## NH2/NH-terminated a-Si3N4 (4.3 NH2 nm⁻², 4.3 NH nm⁻²), N atom (bonded to H and 2 C, and to Si of the surface; donating an H bond to N) of intact adsorbed HNMe2, adsorbed at an areal density of 0.86/nm²
PBEsol ΔSCF on r2SCAN+rVV10 geometries results
remark: its lab check passed, but had no case like this; one small patch, and a learned potential made the glass; the surface is metastable, as it has a lower form
core-level N 1s binding energy (from the vacuum level of the adsorbate-free surface, calibrated to one measured line): 404.14 eV
core-level N 1s binding-energy shift (relative to the substrate's own line): 2.97 eV

## bare α-quartz SiO2(0001), closed by siloxane bridges, band of the antisymmetric Si-O stretch of O bonded to Hf and two Si (the higher in wavenumber of 2 such; one mode per cell) at the reacting site after the step HfCl4 → HfCl3* + Cl*, simulation cell of 1.4 nm²
rev-vdW-DF2 results
remark: not checked against measurements; the product may have lower forms
infrared intensity (per cell, field normal to the surface): 26 km/mol

## Si4O5N2-on-silicon system with (001) substrate orientation, Si atom (bonded to 4 O at 1.62 to 1.63 Å; 1.8 Å from the defect's centre; 4.2 Å into the amorphous Si4O5N2 from the interface) at an N vacancy (charge -1; 3.0 Å into the amorphous Si4O5N2 from the interface) in a stack
PBEsol ΔSCF on HSE06 geometries results
remark: atoms' shifts narrowly missed their lab check; one small model of the interface; atoms move off their sites; the frozen core made Si's shifts 12% too large in test molecules
core-level Si 2p binding-energy shift (relative to the same atom without the defect): -0.06 eV
initial-state part of the Si 2p shift (relative to the same atom without the defect): -0.17 eV
final-state (screening) part of the Si 2p shift (relative to the same atom without the defect): 0.11 eV

## hydroxylated (-111) face of monoclinic-phase HfO2 bearing 2.3 terminal and 2.3 bridging OH groups per square nanometer, O atom (in HMoO3; bonded to H and Mo) of the adsorbed product of the step O-MoO2Cl* + H2O → O-MoO2(OH)* + HCl (earlier: MoO2Cl2 binds at O-H and loses Cl as HCl), adsorbed at an areal density of 0.76/nm²
PBEsol ΔSCF on r2SCAN+rVV10 geometries results
remark: not checked against measurements; the product may have lower forms
core-level O 1s binding-energy shift (relative to O bonded to Mo in gaseous MoO2Cl2): -1.00 eV

## the reaction CH2C(O)O* → CH2* + CO2* on Mo(111)
harmonic transition-state theory on RPBE//rev-vdW-DF2 results
log10 of the forward rate constant in s⁻¹ (200 °C): 0.8
log10 of the forward rate constant in s⁻¹ (300 °C): 3.0
log10 of the forward rate constant in s⁻¹ (400 °C): 4.6
log10 of the backward rate constant in s⁻¹ (300 °C, per site at unit coverages): 3.0

## one W atom on free-standing graphene with a single C vacancy, at 4% biaxial tension
RPBE on r2SCAN+rVV10 geometries results
remark: the same calculation in r2SCAN+rVV10 missed its lab check
binding energy (at its deepest site, against the free atom, positive if bound): 8.81 eV
energy relative to the free atom (at the transition state for passing through): -5.88 eV
energy relative to an adatom on the pristine sheet (at its deepest site): -8.51 eV
energy relative to an adatom on the pristine sheet (at the transition state for passing through): -5.58 eV

## O-vacancy defect near the interface of an amorphous HfO2 film on amorphous In3GaZn2O8, 2.8 Å into the amorphous In3GaZn2O8 from interface 2, total charge 0, reaction: the O vacancy + H2 → 2 H on its cations
r2SCAN+rVV10 results
remark: one path at one site in one model; not checked against measurements
forward barrier: 0.65 eV
reverse barrier: 1.16 eV
reaction energy (final less initial state): -0.51 eV

## amorphous InGaZnO4 with a low mass density of 4.75 g cm⁻³, In atom (with a share of the trapped electrons; neighbours O at 2.21, 2.24 and 2.26 Å; nearest metal Zn at 2.76 Å; 3.15 Å from the defect) at interstitial H (charge -1; as a hydroxyl; nearest metals In at 2.6 Å, Zn at 2.7 Å, In at 2.7 Å, Ga at 3.0 Å and Ga at 3.1 Å)
DFT-r2SCAN results
remark: a learned potential made the glass; metals trap two of the electrons, and in HSE06 such forms are almost never as stable as charge +1
gain of s electrons in the atom's sphere (relative to the same atom without the defect): 0.23

## Ce-substituted Pca2₁ Hf0.5Zr0.5O2, 6.25% of cation sites, +2% biaxially strained (111) film, disorder represented by a single Hf15Zr15Ce2O64 SQS, concerted polarization flip, polar and spacer layers exchanging roles
DFT-r2SCAN results
remark: not checked against measurements
energy of the reversed state relative to the start, with the dopants left in place: 0.2 meV per formula unit
spontaneous polarization (half the charge switched along c): 43.9 μC/cm²

## HCOOH* → COOH* + H* on Rh(111) precovered with 3.0 CH2CHCH2/nm², A = 1.01 nm²
RPBE//rev-vdW-DF2 results
remark: the clean surface's value is doubtful
energy of the transition state less that on the clean surface, both relative to the gas: 0.38 eV

## interstitial O in amorphous In-Ga-Zn oxide (In:Ga:Zn = 5:1:3), charge -2, as an oxide ion, with O bonded to Ga at 1.92 Å, Zn at 2.15 Å, In at 2.23 Å, In at 2.38 Å
DFT-r2SCAN results
remark: a learned potential made the glass
highest harmonic wavenumber of the defect's atoms, with the host held: 516 cm-1
Bader charge of that O: -1.33 e

## Ru (P63/mmc), jump of one solute Mn atom into a neighboring Ru vacancy, 2.7 Å jump with fractional vector 1, 1, 0
r2SCAN + a wind-force scattering model results
remark: this method missed its lab check; the calculated sign isn't robust; its sign is often wrong in transition metals
electron-wind coefficient K, the wind's effective charge times the resistivity (negative if pushed along the electron flow) (current along the jump): 20 μΩ cm

## amorphous indium gallium zinc oxide with an atomic ratio of In:Ga:Zn = 2:1:1, O atom (bonded to 3 In and 1 Zn; 3.26 Å from the defect) at an O vacancy (charge 0; the missing O was bonded to 3 In and 1 Zn; nearest metals Zn at 1.7 Å, In at 2.1 Å, In at 2.1 Å, In at 2.6 Å and In at 3.5 Å)
LAK on r2SCAN geometries results
remark: such values missed their lab check; a learned potential made the glass
quadrupole coupling C_Q of ¹⁷O: -3.14 MHz

## amorphous WO3 with 4.1 OH per nm² (a model of tungsten's native oxide), reaction HfCpCl3 → Hf(C5H5)Cl2* + Cl* (HfCpCl3 = trichloro(cyclopentadienyl)hafnium), 1.46 nm² cell, gas at 10 Pa
transition-state theory on r2SCAN+rVV10 results
remark: this method missed its lab check on sticking probabilities; one patch of a glass that a learned potential made; the product can fall back, so it assumes a further step that takes 1 s; with estimated vibrations
log10 of the net rate per site in s⁻¹, ignoring competing reactions (150 °C): -15.0
log10 of the net rate per site in s⁻¹, ignoring competing reactions (250 °C): -15.1
log10 of the net rate per site in s⁻¹, ignoring competing reactions (350 °C): -15.2
log10 of the net rate per site in s⁻¹, ignoring competing reactions (450 °C): -15.3

## polar o-ZrO2 with 3.12% of the cations replaced by Mg and 1.56% of the O sites left vacant as compensation, stress-free, Zr31MgO63 SQS supercell, one configuration
DFT-PBEsol results
mean static permittivity (at fixed strain): 26.2
static permittivity along the long axis a (at fixed strain): 22.3
static permittivity along b (at fixed strain): 28.2
static permittivity along the polar axis c (at fixed strain): 28.3

## gaseous Cu(O2CH)2⁺, singlet, cation of: bis(formato)copper
PBE0-D3(BJ)//ωB97X-D3(BJ) results
electronic energy of the triplet relative to the singlet: 0.54 eV